{"formula": "CdAg2GeTe4", "sg": "I-4", "case": "(213) slab", "xc": "r²SCAN", "remark": "may be polar", "surface energy [J/m2]": 0.35}
{"formula": "MnZn3S4", "sg": "I-42m", "case": "(110) slab", "xc": "r2SCAN+rVV10", "surface energy [J/m2]": 0.71}
{"formula": "LaAg4Ga2", "sg": "Cmmm", "case": "(131) surface", "xc": "GGA-PBEsol", "surface energy [J/m2]": 1.07}
{"formula": "CeTe2I2", "sg": "C2/m", "case": "(001) slab", "xc": "r2SCAN+rVV10", "surface energy [J/m2]": 0.11}
{"formula": "InIr2O6", "sg": "P21/m", "case": "(11-1) surface", "xc": "r²SCAN", "surface energy [J/m2]": 1.32}
{"formula": "PtTeBr2", "sg": "P-1", "case": "(110) surface", "xc": "r2SCAN+rVV10", "surface energy [J/m2]": 0.27}
{"formula": "ordered MgGeAs0.5P1.5", "sg": "C2", "case": "(111) slab", "xc": "r²SCAN", "remark": "may be polar", "surface energy [J/m2]": 0.91}
{"formula": "magnesium tantalate", "sg": "Pbcn", "case": "(110) slab", "xc": "r²SCAN", "surface energy [J/m2]": 1.24}
{"formula": "Mo2W2V", "sg": "C2/m", "case": "(110) slab", "xc": "r²SCAN", "surface energy [J/m2]": 3.49}
{"formula": "AlZn2CuSe4", "sg": "I-42m", "case": "(001) slab", "xc": "r2SCAN+rVV10", "surface energy [J/m2]": 0.70}
{"formula": "Ag2SrGeSe4", "sg": "I222", "case": "(100) slab", "xc": "r²SCAN", "surface energy [J/m2]": 0.31}
{"formula": "Ir3Ti5", "sg": "P4/mmm", "case": "(110) slab", "xc": "r²SCAN", "surface energy [J/m2]": 2.08}